DFT results

DD-PBE0 on HSE06 geometries predicts that the silicon–silicon complex (Si_Al–Si_Al) in alpha-Al2O3 (charge +1, spin 1/2, about C1 symmetry, nucleus: O with 1 Si at 1.73 Å and 3 Al at 1.89 to 2.07 Å, 1.73 Å from the atom with the most spin) (remark: this charge is never the stable one) has an a_iso(¹⁷O) of -91.4 MHz, a ¹⁷O anisotropic hfi parameter (A∥ − a)/2 of -8.16 MHz and a N↑ − N↓ in the atom's Voronoi cell of 0.053 electrons.

r²SCAN on HSE06 geometries gives the sodium–gallium complex (Na_i–Ga_Si) in alpha-quartz SiO2 (charge +1, spin 1/2, about C1 symmetry, nucleus: O with 1 Si at 1.60 Å and 1 Ga at 1.78 Å, 2.73 Å from the atom with the most spin) (remark: HSE06, which gave the structure, may spread the hole too far; in a test radical the isotropic part was over 25% off the all-electron value) an a_iso(¹⁷O) of -13.1 MHz and a ¹⁷O anisotropic hfi parameter (A∥ − a)/2 of -21.6 MHz.

HSE06 gives N on O's site next to N on O's site in HfSiO4 (space group I41/amd) (charge -1, spin 1/2, about C1 symmetry, nucleus: O with 1 Si at 1.62 Å and 2 Hf at 2.18 to 2.23 Å, 2.85 Å from the atom with the most spin) (remark: this charge is never the stable one) an a_iso(¹⁷O) of -7.98 MHz, a ¹⁷O anisotropic hfi parameter (A∥ − a)/2 of -2.57 MHz, a N↑ − N↓ in the atom's Voronoi cell of 0.013 electrons, a PAW-sphere s spin population of the atom of 0.001 electrons and a spin-up minus spin-down p occupation in the atom's PAW sphere of 0.011 electrons.

HSE06 gives antimony incorporated on the yttrium sublattice in cubic Y2O3 (charge -3, spin 1/2, on the Y site with 6 O at a mean 2.28 Å, about C2 symmetry, nucleus: O with 3 Y at 2.20 to 2.23 Å, 3.26 Å from the atom with the most spin, mean of 2 alike) (remark: this charge is never the stable one) an a_iso(¹⁷O) of -12.6 MHz, a ¹⁷O anisotropic hfi parameter (A∥ − a)/2 of -3.26 MHz, a ¹⁷O quadrupole coupling constant of -0.77 MHz, a η_Q of 0.75, a N↑ − N↓ in the atom's Voronoi cell of 0.028 electrons and a PAW-sphere s spin population of the atom of 0.002 electrons.

r²SCAN on HSE06 geometries gives Be on Ga's site next to S on O's site in β-Ga2O3 (space group C2/m) (charge 0, spin 1/2, on the Ga site with 4 O at a mean 1.84 Å and the O site with 3 Ga at a mean 1.91 Å, about Cs symmetry, nucleus: O with 3 Ga at 1.84 to 1.93 Å, 3.07 Å from the atom with the most spin, mean of 2 alike) (remark: this charge is never the stable one; in a test radical the isotropic part was over 25% off the all-electron value) an a_iso(¹⁷O) of -6.32 MHz and a ¹⁷O anisotropic hfi parameter (A∥ − a)/2 of -3.34 MHz.

PBEsol on HSE06 geometries gives the oxygen–tungsten complex (O_i–W_Hf) in ordered Hf0.5Zr0.5O2 (space group Pc, No. 7) (polar orthorhombic phase, Hf and Zr in alternate (001) planes, charge -1, spin 1/2, about C1 symmetry, nucleus: O with 1 W at 1.99 Å, 1 Hf at 2.11 Å and 1 Zr at 2.16 Å, part of the defect, 1.99 Å from the atom with the most spin) an a_iso(¹⁷O) of -3.77 MHz, a ¹⁷O anisotropic hfi parameter (A∥ − a)/2 of -7.74 MHz, a ¹⁷O quadrupole coupling constant of -3.21 MHz and a N↑ − N↓ in the atom's Voronoi cell of 0.055 electrons.

r²SCAN on HSE06 geometries gives silver incorporated on the hafnium sublattice in monoclinic HfO2 (space group P2_1/c, No. 14) (charge +2, spin 1/2, about C1 symmetry, nucleus: O with 1 Ag at 2.10 Å and 3 Hf at 2.23 to 2.50 Å, 2.56 Å from the atom with the most spin) (remark: in a test radical the isotropic part was over 25% off the all-electron value) an a_iso(¹⁷O) of -15.5 MHz and a ¹⁷O anisotropic hfi parameter (A∥ − a)/2 of -11.3 MHz.

PBEsol on HSE06 geometries predicts that Ni on Ti's site in anatase TiO2 (space group I41/amd) (charge +2, spin 1, about C2 symmetry, nucleus: O with 1 Ni at 1.84 Å and 2 Ti at 1.98 to 1.99 Å, 2.59 Å from the atom with the most spin, mean of 2 alike) (remark: a lower, rearranged state exists) has an a_iso(¹⁷O) of 0.19 MHz, a ¹⁷O anisotropic hfi parameter (A∥ − a)/2 of -4.67 MHz, a ¹⁷O quadrupole coupling constant of -6.62 MHz and a N↑ − N↓ in the atom's Voronoi cell of 0.035 electrons.

DD-PBE0 on HSE06 geometries predicts that ruthenium incorporated on the zinc sublattice in wurtzite ZnO (space group P6_3mc, No. 186) (charge 0, spin 2, about Cs symmetry, nucleus: O with 3 Zn at 1.95 to 1.98 Å and 1 Ru at 2.08 Å, 2.08 Å from the atom with the most spin, mean of 2 alike) has an a_iso(¹⁷O) of -12.5 MHz, a ¹⁷O anisotropic hfi parameter (A∥ − a)/2 of -1.05 MHz, a ¹⁷O quadrupole coupling constant of 0.73 MHz and a N↑ − N↓ in the atom's Voronoi cell of 0.178 electrons.

HSE06 predicts that Al on Mg's site next to Ti on Mg's site in MgO (space group Fm-3m) (charge 0, spin 3/2, about C2v symmetry, nucleus: O with 1 Al at 1.91 Å, 4 Mg at 2.02 to 2.33 Å and 1 Ti at 2.23 Å, 2.23 Å from the atom with the most spin, mean of 2 alike) has an a_iso(¹⁷O) of -5.02 MHz, a ¹⁷O anisotropic hfi parameter (A∥ − a)/2 of 0.99 MHz, a ¹⁷O quadrupole coupling constant of -1.69 MHz, a η_Q of 0.02, a N↑ − N↓ in the atom's Voronoi cell of 0.066 electrons and a PAW-sphere s spin population of the atom of 0.001 electrons.

PBEsol on HSE06 geometries gives ruthenium incorporated on the titanium sublattice in antiferrodistortive TiSrO3 (charge +2, spin 1, about C1 symmetry, nucleus: O with 1 Ru at 1.88 Å, 1 Ti at 2.12 Å and 2 Sr at 2.70 to 2.73 Å, 1.88 Å from the atom with the most spin) (remark: some of the distortion may be the host's own) an a_iso(¹⁷O) of -1.14 MHz, a ¹⁷O anisotropic hfi parameter (A∥ − a)/2 of -8.42 MHz, a ¹⁷O quadrupole coupling constant of -2.64 MHz and a N↑ − N↓ in the atom's Voronoi cell of 0.101 electrons.

DD-PBE0 on HSE06 geometries gives yttrium incorporated on the zirconium sublattice in zircon-type ZrSiO4 (charge +1, spin 1, about C1 symmetry, nucleus: O with 1 Si at 1.66 Å and 2 Zr at 2.22 to 2.28 Å, 2.45 Å from the atom with the most spin) an a_iso(¹⁷O) of -19.7 MHz, a ¹⁷O anisotropic hfi parameter (A∥ − a)/2 of -23.9 MHz, a ¹⁷O quadrupole coupling constant of 3.82 MHz and a N↑ − N↓ in the atom's Voronoi cell of 0.288 electrons.

DD-PBE0 on HSE06 geometries gives Te on O's site in monoclinic ZrO2 (space group P21/c) (charge +1, spin 1/2, on the O site with 3 Zr at a mean 2.09 Å, about C1 symmetry, nucleus: O with 3 Zr at 2.05 to 2.18 Å, 3.24 Å from the atom with the most spin) (remark: this charge is never the stable one) an a_iso(¹⁷O) of -5.58 MHz, a ¹⁷O anisotropic hfi parameter (A∥ − a)/2 of -2.64 MHz, a ¹⁷O quadrupole coupling constant of -0.80 MHz and a N↑ − N↓ in the atom's Voronoi cell of 0.027 electrons.

HSE06 predicts that cobalt incorporated on the germanium sublattice in argutite (GeO2) (charge -2, spin 3/2, about D2h symmetry, nucleus: O with 2 Ge at 1.81 Å and 1 Co at 2.01 Å, 2.01 Å from the atom with the most spin, mean of 2 alike) has an a_iso(¹⁷O) of -21.8 MHz, a ¹⁷O anisotropic hfi parameter (A∥ − a)/2 of -1.94 MHz, a ¹⁷O quadrupole coupling constant of 6.79 MHz, a η_Q of 0.73, a N↑ − N↓ in the atom's Voronoi cell of 0.040 electrons and a PAW-sphere s spin population of the atom of 0.007 electrons.

DD-PBE0 on HSE06 geometries gives Y on Sn's site in rutile SnO2 (space group P42/mnm) (charge 0, spin 1/2, about Cs symmetry, nucleus: O with 2 Sn at 2.14 to 2.15 Å and 1 Y at 2.38 Å, with the most spin) an a_iso(¹⁷O) of -49.2 MHz, a ¹⁷O anisotropic hfi parameter (A∥ − a)/2 of -129 MHz, a ¹⁷O quadrupole coupling constant of -13.9 MHz and a N↑ − N↓ in the atom's Voronoi cell of 0.876 electrons.